Calculated properties

[r2SCAN on HSE06 geometries] 2H-aluminium nitride, V_N-Ga_Al pair, charge +2, spin 1/2, about Cs symmetry, nucleus: N with 4 Al at 1.84 to 1.92 Å, 3.71 Å from the atom with the most spin, mean of 2 alike: ¹⁴N quadrupole coupling constant e²qQ/h = 0.47 MHz, site spin magnetisation (Voronoi-cell integration) = 0.031 electrons